formula; space group; method; result
Cs₄HClF₂; P2/m, no. 10; r²SCAN+rVV10; "energy above hull 37 meV/atom; cohesive energy 3.15 eV/atom; density 4.03 g/cm³"
Ni₂GdO₄; C2/c, no. 15; r²SCAN+U; "elastic constant (C44) 73.2 GPa; elastic constant (C55) 78.9 GPa; elastic constant (C66) 69.5 GPa; elastic constant (C15) 33.7 GPa; elastic constant (C25) 15.1 GPa; elastic constant (C35) -3.2 GPa"
YAgBi2; P4/nmm; r²SCAN+rVV10; "shear modulus 27.2 GPa; Young's modulus 71.7 GPa; Poisson ratio 0.32; density 9.84 g/cm³; hydrostatic bulk modulus 64.6 GPa; universal anisotropy index 0.65"
C12H8MnN10; P-1; r²SCAN+rVV10; "electron density of states mass 4.5 m_e; effective density of conduction states at 300 K 2.4e+20 per cm³; distance to the next conduction band of its spin 0.05 eV; hole mass 41 m_e; hole density of states mass 12 m_e; effective density of valence states at 300 K 1.1e+21 per cm³"
GdCO₃F; P-62m, no. 189; r²SCAN; site moments (Gd) 6.87 μB
Y₅CaS₆; C2/m, no. 12; r²SCAN; "absorption of a small sphere in water (400 to 700 nm) 61 μm²/μm³; absorption of a small sphere in water (700 to 1350 nm) 3.0 μm²/μm³"
Cu₂Ni₂Ti; Immm, no. 71; r²SCAN; "interband ε2 (3 eV) 20; interband ε2 (5 eV) 8.6"
Na₂Mn(SO₄)₂·4H₂O; P2₁/c, no. 14; r²SCAN+U shifted to the HSE06 gap; "onset of direct absorption at 1 per μm 7.47 eV; calculated onset above band gap 1.87 eV; onset of direct absorption at 10 per μm 8.81 eV; direct absorption at 589 nm 0.00 per μm; efficiency of an ideal solar cell 0.5 μm thick by direct absorption 0.0 %"